DFT results

Al2Ni2PtCo (P4mm), (110) facet, 6.0 Å film | DFT-r2SCAN | magnetic moment: 0.4 μB per atom
CuPt2Co4 (R-3m) | DFT-r2SCAN | magnetic moment: 1.1 μB per atom
Ni2Fe2Mn (P4/mmm), (110) facet, 3.5 Å film | DFT-HSE06 | magnetic moment: 2.5 μB per atom
Fe2C (Pbcm) | DFT-r2SCAN | magnetic moment: 1.3 μB per atom; vs observed: Fe2C (χ, C2/c): saturation moment per atom = 1.17 μB